{"formula": "PtTe", "sg": "R-3m", "xc": "r2SCAN+rVV10", "monolayer thickness between outermost atomic centers [Å]": 4.04, "single-layer strain on separation from the parent crystal [%]": -0.2, "basal spacing of the crystal [Å]": 7.26, "minimum interlayer atom–atom distance [Å]": 3.95}
{"formula": "La3FeInS7", "sg": "P63", "xc": "DFT (r2SCAN)", "formation energy relative to the convex hull [meV per atom]": 13, "cohesive energy per atom [eV atom⁻¹]": 5.12, "mass density [g/cc]": 4.74}